crystal	space group	case	functional	remark	result
monoclinic tungsten(VI) oxide (WO3)	P2_1/c	Cl-on-O substitution, Wyckoff 4e, CN = 2 (W), ⟨d⟩ = 1.97 Å, best-case growth for incorporation, μ − μ(element) = -1.2 eV for Cl and -2.3 eV for O	r2SCAN with HSE06 band edges + a hydrogenic model with r2SCAN's band mass	not converged with the cell's size; not checked against measurements	defect formation energy at the valence band maximum (q = 0) 1.46 eV
[Co(H2PO4)2(H2O)4] in water	-	octahedral, quartet, ligand bound by 2 phosphoryl O, protonated at phosphoryl O ×4; ligand, in any protonation state: phosphate	ωB97M-V/SMD//B3LYP-D4 with no outer waters	-	HOMO energy -10.006 eV; E_LUMO (possibly a diffuse state) 0.540 eV; solvation energy from a continuum solvent model -215.9 kJ mol⁻¹; dipole magnitude 14.91 D
amorphous In-Ga-Zn oxide (In:Ga:Zn = 5:1:6)	-	In atom (neighbours O at 2.05, 2.07, 2.16, 2.19 and 2.22 Å; nearest metal In at 3.14 Å), defect-free, quenched sample 2	DFT-r2SCAN	not checked against measurements; a learned potential made the glass	initial-state In 1s core-level binding energy shift relative to the In average in the defect-free film 0.15 eV
gas-phase dissociative ionization e⁻ + AlMe3(PMe3) → AlMe3 + PMe3⁺ + 2 e⁻	-	-	PBE0-D3(BJ)//ωB97X-D3(BJ)	not checked against measurements	thermochemical threshold E_th(0 K) 8.59 eV
gas-phase reaction YCl2I → YCl2 + I	-	-	a collision-limit estimate on r2SCAN-D4//PBE0-D3(BJ)	not checked against measurements	log10 of the upper limit to the high-pressure-limit rate constant (s⁻¹) at 200 °C -24.5; log10 of the upper limit to the high-pressure-limit rate constant (s⁻¹) at 300 °C -17.4; log10 of the upper limit to the high-pressure-limit rate constant (s⁻¹) at 400 °C -12.4
S substituting for Al at the Σ3 (112)[1-10] symmetric tilt grain boundary in CsCl-type RuAl	-	2.29 solute atoms per nm²	PBEsol + Landauer transport	the same calculation in r2SCAN missed its lab check on pure metals' clean boundaries; may not be converged	segregation-induced change in GB specific resistance 0.149 fΩ m²; RA 0.771 fΩ m²; mean electron reflection probability 51.3 %; G/A (Landauer) 0.6657 ×10¹⁵ S/m²
gaseous AlH2(NMe2)	-	name: (dimethylamido)dihydridoaluminium	ωB97M-V//ωB97X-D3(BJ)	not checked against measurements	IP_ad 8.11 eV
a-InGaZnO (In:Ga:Zn = 2:2:1)	-	Ga atom (neighbours O at 1.80, 1.90, 1.90, 1.97 and 2.00 Å; nearest metal Ga at 2.87 Å; 2.33 Å from the defect) at interstitial H (charge +1; as a hydroxyl; nearest metals Ga at 2.3 Å, Ga at 2.5 Å, Ga at 2.5 Å, In at 2.6 Å and Zn at 3.0 Å)	LAK ΔSCF on r2SCAN geometries	not checked against measurements; a learned potential made the glass; without the cell's charged background, about 0.2 eV higher per unit of positive charge	Ga 2p binding energy relative to the average for gallium in the defect-free film 0.18 eV
sapphire (aluminum oxide)	-	Zr-on-Al substitution, charge state +1	DFT-HSE06	-	on-site force constant of Zr along the softest direction 25.3 eV/Å²; middle eigenvalue of the on-site force-constant matrix of Zr 35.7 eV/Å²; on-site force constant of Zr along the stiffest direction 35.7 eV/Å²
InGaZnO4	P2/m	vacancy of O next to a vacancy of O, with its cations ordered, on the O site with 1 Ga + 3 In neighbours at a mean 2.15 Å and the O site with 1 Ga + 3 In neighbours at a mean 2.15 Å, net spin 1 μB at charge +3 and 0 μB at charge +2	HISS	one charge is never the lowest (negative U); an unsure charge correction	configuration-coordinate difference ΔQ between the q = +3 and q = +2 equilibrium geometries 5.49 amu^½ Å; largest atomic displacement between the +3 and +2 charge states 0.22 Å
dried a-SiO2 with strained, exposed Si sites and 1.4 free OH/nm²	-	reaction [C6H5N]H* + MoCl5 → [C6H5N]MoCl4* + HCl at a full inhibitor layer of aniline (bound by aniline → C6H6N* + H*; 1.4 per nm²), less one molecule per cell,, 1.45 nm² supercell, gas pressure 10 Pa	transition-state theory on HSE06-D3(BJ)//r2SCAN+rVV10	not checked against measurements; one patch of a glass that a learned potential made; the slab has a lower form; with estimated vibrations	log10 of the net rate per site in s⁻¹ at 250 °C, ignoring competing reactions -10.6; log10 of the net rate per site in s⁻¹ at 400 °C, ignoring competing reactions -8.3; log10 of the net rate per site in s⁻¹ at 550 °C, ignoring competing reactions -6.8
aqueous cleavage of the In-O bond of In(OH)2(H2O)-OIn(OH)2(H2O) (a cluster model of In2O3) by oxalic acid	-	extra explicit waters: 3, etchant: 1 M, path: new group binds to the metal first	r2SCAN-D4/SMD//B3LYP-D4	this method missed its lab check; no saddle was found, so a constrained structure stands in for it; includes the metal's uptake of water; the metal may hold too few waters; forms with a further bridge, which can be much lower, were left out	Gibbs free energy change from the isolated reactants to transition state 3 (indium–oxygen bond scission) at 25 °C -96.1 kJ mol⁻¹
elementary step TiCl4* + H* ⟶ TiCl3* + HCl* on Al-terminated γ-phase TiAl(110)	-	-	RPBE//rev-vdW-DF2	may include the slab's own magnetism	activation energy relative to the separately adsorbed reactants 2.06 eV
hafnon (hafnium orthosilicate)	-	Hf vacancy, most stable configuration of each charge state	DFT-r2SCAN	not checked against measurements	minimum principal component of the elastic dipole tensor, charge state -2, Fermi level at the valence band maximum (positive for expansion) 2.4 eV; elastic dipole P_mid (intermediate eigenvalue, positive for outward expansion of the crystal), charge -2, E_F = VBM 14.2 eV; elastic dipole tensor, max. principal value (q = -2, E_F at VBM, > 0 for expansion) 15.4 eV
gas-phase ion-pair formation e⁻ + Et2S → CH3CH2S⁻ + C2H5⁺ + e⁻	-	parent molecule: diethyl sulfide	PBE0-D3(BJ)//ωB97X-D3(BJ)	not checked against measurements	thermochemical threshold E_th(0 K) 9.34 eV
monoclinic Ir2Al9	P2_1/c	crystal structure from r²SCAN, cell edges a, b, c in order of increasing length	LAK + Boltzmann transport with a constant mean free path	not checked against measurements	transverse orbital magnetoresistance Δρ/ρ at Bλ = 100 T nm (averaged over three axes) 2.5 %; transverse orbital magnetoresistance Δρ/ρ at Bλ = 1000 T nm (averaged over three axes) 56 %; orbital LMR at B × MFP = 100 T nm (mean of three axes) 1.3 %; orbital LMR at B × MFP = 1000 T nm (mean of three axes) 25 %
the gas-phase reaction P(NHMe)3 → PH(NHMe)2 + HN=CH2	-	-	ωB97M(2)//PBE0-D3(BJ)	not checked against measurements	ΔH_rxn at 298 K 129.9 kJ mol⁻¹
cubic tungsten (W)	Im-3m	Zr replacing W at the coherent twin interface with (112) twin plane	DFT-r2SCAN	-	Bader charge on Zr at the site closest to the fault plane 1.35 e; shortest interatomic distance from Zr at the site adjacent to the fault plane (closest site) 2.8 Å; Q_Bader(Zr), far from the fault 1.30 e; d_NN(Zr) far from the fault 2.789 Å; relaxation volume far from the fault 4.3 Å³
monoclinic (P21/c) HfO2 with Ta on 12.5% of the cation sites and N on 6.25% of the anion sites	-	stress-free, one quasi-random Hf28Ta4O60N4 cell	DFT-PBEsol	not checked against measurements	energy difference from the polar Pca2_1 phase, E − E(Pca2_1) -75.2 meV per formula unit
layer of adsorbed C5H5 on the Al/Rh-terminated RhAl(110) slab	-	simulation cell of 1.77 nm² in the surface plane	RPBE//rev-vdW-DF2	not checked against measurements	mean formation energy per adsorbate at 4.0 per nm², against CH4(g) and H2(g) 7.15 eV
SiF4 on an otherwise clean Co(0001) surface	-	not dissociated, surface concentration 1.19E14 cm-2	r2SCAN+rVV10 in VASP	this method missed its lab check	adsorption energy (negative if bound) -0.32 eV
loss of H⁺ from the neutral complex [Sb(C6H4O2)(OH)(H2O)] to give [Sb(C6H4O2)(OH)2]⁻ in water	-	ligand, in any protonation state: catecholate	DLPNO-CCSD(T)/CBS//B3LYP-D4 plus ωB97M-V/SMD solvation with no outer waters and a literature proton hydration energy	the same calculation in ωB97M-V/SMD missed its lab check; the method's mean absolute error on like measurements is 4.4 log units	dissociation constant (pKa, 25 °C) 9.0
monoclinic YAl3N4	Cm	Ni interstitial, ordered alloy	DFT-HSE06	a lower state may be missing; a further charge may be stable; this method missed its lab check	highest stable charge q 2 e; lowest charge state that is stable 0.00 e
single gas-phase pair of neutral Co and Hg atoms	-	state: lowest found, energy reference: free atoms	scalar-relativistic MP2	not checked against measurements	interaction potential at an internuclear distance of 2.2 Å 0.408 eV; interaction potential at an internuclear distance of 2.4 Å -0.076 eV
monoclinic hafnia	P2_1/c	C interstitial	DFT-HSE06	-	shortest C–O bond length, q = +4 1.27 Å; shortest C–O bond length, q = +2 1.30 Å; shortest C–O bond length, q = +1 1.41 Å; shortest C–O bond length, q = 0 1.47 Å
the gas-phase dissociation ZnCl(O2CH) → Zn(O2CH) + Cl	-	-	PBE0-D3(BJ)//ωB97X-D3(BJ)	not checked against measurements	BDE at 0 K 4.33 eV
CsCl-type RuSi(110) slab with Ru/Si termination and a C6H6 adsorbate layer	-	simulation cell of 1.7 nm² in the surface plane	rev-vdW-DF2	at best metastable in rev-vdW-DF2; a forced packing, past saturation	Φ at 2.9 adsorbates per nm² 4.14 eV; average net Bader charge on each adsorbate at 2.9 nm^-2 -0.59 e
a-InGaZnO (In:Ga:Zn = 4:2:3)	-	H atom (of a hydroxyl; nearest O at 0.995 and 1.77 Å; its O has Ga at 1.89 Å (which has 5 O), Zn at 1.93 Å (4 O)) at interstitial H (charge +1; as a hydroxyl; nearest metals Ga at 2.3 Å, Zn at 2.4 Å, Ga at 2.8 Å, In at 3.1 Å and Zn at 3.2 Å)	LAK on r2SCAN geometries	such values missed their lab check, which had only other elements; a learned potential made the glass	²H quadrupolar coupling constant (C_Q) 0.207 MHz; η_Q 0.06
extra C atom at an interstitial site in a stack of monoclinic HfO2(010) between TiN(001) electrodes	-	interface 1, 2.1 Å from the electrode's surface plane, 9.4×10¹³ /cm²	DFT-r2SCAN	one site in one model; the defect moves or rebonds away from this site; includes another atom's leaving its site; includes a wider rearrangement of the stack; not checked against measurements	formation energy at the electrode's Fermi level (against graphite) -0.82 eV
CaTiO3 with the perovskite structure	-	film with -2% biaxial strain in the (001) plane, Pm symmetry, pseudocubic frame with a ≤ b	DFT (LDA)	not checked against measurements	cell parameter a 3.692 Å; b 3.692 Å; c 3.835 Å; V/Z 52.26 Å³; average bond angle at the anions bridging octahedra 152.1 degrees; largest absolute difference between a cell angle and 90° 1.1 degrees
orthorhombic dimolybdenum carbide (Mo2C)	Pbcn	Ru interstitial	DFT-r2SCAN	-	QTAIM atomic charge q(Ru) -0.38 e; Ru site moment, m(Ru) 0.0 μ_B; Ω_rel 16.0 Å³; shortest Ru-Mo interatomic distance 2.24 Å; shortest Ru-C interatomic distance 2.26 Å
Ag adsorbed on a freestanding phosphorene monolayer	-	-	dielectric-dependent range-separated hybrid r2SCAN	such values missed their lab check	E(1+/0) - E_VBM 1.15 eV; E_CBM - E(1+/0) 1.00 eV; (+1/0) charge transition level relative to the vacuum level -4.61 eV